HSE06 + spin-orbit coupling gives conduction electrons in BiGaO3 [#99] a Seebeck coefficient at 300 K and a carrier concentration of 1e+18 cm⁻³ of -373 μV K⁻¹, a Seebeck coefficient at 300 K and a carrier concentration of 1e+19 cm⁻³ of -185 μV K⁻¹ and a Seebeck coefficient at 300 K and a carrier concentration of 1e+20 cm⁻³ of -55 μV K⁻¹. PBEsol + spin-orbit coupling predicts that CaPb3 [#221] has a superconducting energy gap of 0.026 meV, a superconducting London penetration depth of 68 nm, a ξ of 4000 nm, an electronic heat capacity coefficient renormalised by electron-phonon coupling of 3.6 mJ/(K² mol of formula units), a total DOS at the Fermi level (both spins) of 0.27 per eV per atom and an intraband plasma frequency Ωp of 3.5 eV. DFT-r2SCAN gives YAlS3 [#62] an rms displacement of Y along the a axis at 298 K of 0.079 angstrom, a root-mean-square displacement of yttrium atoms along b at 298 K of 0.099 angstrom, a 298 K rms displacement ⟨u_c²⟩^(1/2) of yttrium atoms of 0.094 angstrom, an rms displacement of Al along the a axis at 298 K of 0.098 angstrom, a root-mean-square displacement of aluminum atoms along b at 298 K of 0.085 angstrom and a 298 K rms displacement ⟨u_c²⟩^(1/2) of aluminum atoms of 0.091 angstrom. DFT-r2SCAN gives Li4Al3Ge3O12Br sodalite a max. phonon frequency of 916 cm-1, an average phonon wavenumber of 426 cm-1, a Debye temperature from the mean lattice vibrational frequency of 817 K, a maximum phonon gap width Δω_max of 62 cm-1, a zero-point vibrational energy (ZPVE) of 79.2 meV/atom and a mass-specific isochoric heat capacity at 298 K of 0.670 J/(g K). r2SCAN+U gives MnTe6O13 [#148] (for T = 300 K) a third- to second-order force ratio F3/F2 in percent at classical thermal displacements of 15, a 4ph percentage of the scattering rate of heat-carrying modes of 12 and a 100 × κC/(κP + κC) of 33. r2SCAN+rVV10 predicts that SrHfTe3 [#12] (for T = 600 K) has a lattice thermal conductivity κL of 0.89 W/mK, an isotope-pure lattice thermal conductivity (LTC) of 0.89 W/mK, a lattice thermal conductivity of a polycrystal with 100 nm grains of 0.74 W/mK, a lattice thermal diffusivity αL of 0.79 mm²/s, an isochoric volumetric heat capacity of 1.13 MJ/(m³ K) and a Cv-weighted anharmonic phonon linewidth as % of frequency of 5.1. r2SCAN + spin-orbit coupling gives conduction electrons in AgIr(SO4)2 [#12] a Seebeck coefficient at 600 K and a carrier concentration of 1e+18 cm⁻³ of -787 μV K⁻¹, a Seebeck coefficient at 600 K and a carrier concentration of 1e+19 cm⁻³ of -588 μV K⁻¹, a Seebeck coefficient at 600 K and a carrier concentration of 1e+20 cm⁻³ of -390 μV K⁻¹ and a Seebeck coefficient at 600 K and a carrier concentration of 1e+21 cm⁻³ of -189 μV K⁻¹. HSE06 + spin-orbit coupling gives Ag3Sc3TiS8 [R-3m] an undoped thermopower S at 900 K with relaxation time inversely proportional to the DOS of 864 μV K⁻¹. DFT-r2SCAN gives RbZn2(BO3)Cl2 [#155] a max. phonon frequency of 1336 cm-1, a highest zone-centre LO frequency of 1322 cm-1, an average phonon wavenumber of 351 cm-1, a Debye temperature from the mean lattice vibrational frequency of 673 K, a maximum phonon gap width Δω_max of 287 cm-1 and a zero-point vibrational energy (ZPVE) of 65.2 meV/atom. DFT-r2SCAN predicts that Gd2Ti4O11 [#15] has a net spin moment of 0.00 μ_B/atom. DFT-r2SCAN predicts that Li2GeF6 (lithium hexafluorogermanate) [#150] (remark: signs depend on the cell's orientation) has a piezoelectric constant e11 of 0.06 C/m² and a piezoelectric constant e14 of -0.10 C/m². HSE06 + spin-orbit coupling predicts that LaInS3 [#62] has an undoped conductivity σ along lattice vector a divided by scattering time τ at 900 K of 0.00015 ×10¹⁸ per Ω m s, an intrinsic electrical conductivity in the b direction divided by the relaxation time at 900 K of 0.00032 ×10¹⁸ per Ω m s and a σcc/τ at zero doping and T = 900 K of 7.2e-05 ×10¹⁸ per Ω m s.